SrBe2PAs [#107]; WC+SOC; harmonic average of the effective mass of holes over crystal directions 0.171 m0
VSb2 [#140], -3% biaxial strain in the (110) plane; GGA-PBEsol; density of states N(E) averaged over approximately EF ± 0.2 eV 0.762 states/eV per atom; elastic strain energy 28.35 meV per atom; avg. in-plane stress (+ = tension) -8.348 GPa
HfWGa4 [#216]; GGA-PBEsol; min. optical phonon freq. at Γ (imag. as negative) -25.54 cm^-1
Hf2TiSe5S [#8]; HSE06+D3(BJ); calculated Eg 0.75 eV
NiO2 [#186], +1.5% biaxial strain in the (0001) plane; PET-OMat-S+D3(BJ) (machine-learned potential); elastic strain energy 4.530 meV per atom; avg. in-plane stress (+ = tension) 4.776 GPa
IrPt [#166]; HSE; density of states N(E) averaged over approximately EF ± 0.2 eV 0.956 states/eV per atom; Fermi-surface average of vF 6.336 10⁵ m/s
ordered MgP0.5As1.5 [#36]; HSE; conduction-band effective mass 0.44 m0
RhNiAl2 [Fm-3m]; PBEsol+DMFT; highest long-lived on-site d-electron moment in the paramagnetic (PM) phase 0.103 Bohr magnetons; largest instantaneous d-shell magnetic moment 1.088 Bohr magnetons; quasiparticle mass enhancement 1.185
Cu2HgGeS2Te2 [#42]; r²SCAN; min. optical phonon freq. at Γ (imag. as negative) 18.01 cm^-1
BaGeF4 [P4/mmm]; MS1; harmonic average of the effective mass of holes over crystal directions 2.399 m0
Sr2ZnO3 [Immm]; DFT-LDA (remark: doubtful); harmonic average of the effective mass of holes over crystal directions 1.301 m0
TiRhCu [#15], +1.5% biaxial strain in the (010) plane; r²SCAN; min. optical phonon freq. at Γ (imag. as negative) 53.80 cm^-1
rock-salt CdSe, +1% biaxial strain in the (001) plane; GGA-PBEsol (remark: without LO-TO splitting); ω_max(Γ) 112 cm^-1; vs measured: unstrained CdSe (wurtzite, P63mc): zone-centre TO phonon = 166 cm⁻¹ (single crystal, A1)
RbO2Cl [Cmcm], +3.6% shear strain between [001] and [100]; r²SCAN+D4 (remark: without LO-TO splitting); ω_max(Γ) 831 cm^-1
ordered Hg0.75Zn0.25Se [#160]; CAM-B3LYP; calculated Eg 2.50 eV
InGeS3 [#162]; DFT-LDA (remark: doubtful: it includes the strain energy of another functional's geometry); ΔEf -0.52 eV atom⁻¹
Si2GeC [#115]; GFN1-xTB (tight binding); mean atomic volume 16.3 Å3/atom
Cs3ScF6 [#87]; PET-MAD-S 1.6 (machine-learned potential); bulk elastic modulus 33 GPa
ZnHgS2 [Pmn21]; HSE; lattice parameter a 4.011 angstrom; b-axis length 7.006 angstrom; length of lattice vector c 6.813 angstrom; crystallographic density Dx 5.726 g/cm^3; mean nearest-neighbour (NN) spacing 2.402 angstrom; shortest center-to-vertex distance in the Zn coordination polyhedron 2.372 angstrom
ordered ZrS0.5Te1.25Se0.25 [#1]; r²SCAN+D3(BJ); density of states N(E) averaged over approximately EF ± 0.4 eV 0.158 states/eV per atom; enthalpy of mixing ΔH_mix from the Cm end members Zr2SSe3 and Zr2STe3 0.573 meV per atom
rhombohedral BiAlO3, +2.25% shear strain between [1-100] and [11-20]; r²SCAN (remark: without LO-TO splitting); ω_max(Γ) 743 cm^-1
YSc2AlN4 [#47]; r²SCAN; mean atomic volume 11.5 Å3/atom
ordered BeZn0.5Cd1.5Te3 [#1]; GGA-PBEsol; mean atomic volume 28.5 Å3/atom
BaSr3Ca2O6 [C2/m]; r²SCAN+D3(BJ); ω_max(Γ) of the simulation cell 424.3 cm^-1